First-principles data

Zr₃Al in Pm3̄m, No. 221, (111)-oriented surface, d_slab = 5.1 Å; PET-OMAD-S (machine-learned potential); surface formation energy 1.6 J/m^2
AgInAsI in R3m, No. 160, (112̄0)-oriented surface, d_slab = 8.6 Å; DFT-PBE (remark: doubtful: it includes the strain energy of another functional's geometry); surface formation energy 0.2 J/m^2
CuPt-type InAlP₂, (112̄0)-oriented surface, d_slab = 4.1 Å; DFT-PBE; surface formation energy 0.5 J/m^2
HfZrTiN₃ in Imm2, No. 44, (010)-oriented surface, d_slab = 4.4 Å; DFT-PBEsol; surface formation energy 1.6 J/m^2
BaSrPt₂Sb₆ in Amm2, No. 38, (110)-oriented surface, d_slab = 10.6 Å; MACE-MPA-0 (machine-learned potential); surface formation energy 0.2 J/m^2
Hf₂Zr₂N₃ in R3m, No. 160, (112̄0)-oriented surface, d_slab = 8.0 Å; PET-MAD-S 1.6 (machine-learned potential); surface formation energy 2.4 J/m^2
KCdSb in P4/nmm, (100) surface, 9.6 Å film; SevenNet-l3i5 (machine-learned potential); surface formation energy 0.2 J/m^2
2H-AlP, (112̄0)-oriented surface, d_slab = 5.8 Å; DFT (LDA) (remark: doubtful: it includes the strain energy of another functional's geometry); surface formation energy 1.1 J/m^2
ZrTiO₄ in C2/m, No. 12, (100)-oriented surface, d_slab = 10.1 Å; DFT (r2SCAN) (remark: doubtful: it includes the strain energy of another functional's geometry); surface formation energy 1.3 J/m^2
B2 TiZn in Pm3̄m, No. 221, (110)-oriented surface, d_slab = 4.4 Å; DFT-PBE; surface formation energy 1.7 J/m^2
CrB-type NiB, (001)-oriented surface, d_slab = 7.4 Å; DFT-PBEsol; surface formation energy 2.8 J/m^2
VCr₃B₃C in Amm2, No. 38, (010)-oriented surface, d_slab = 5.9 Å; DFT (LDA) (remark: doubtful: it includes the strain energy of another functional's geometry); surface formation energy 4.3 J/m^2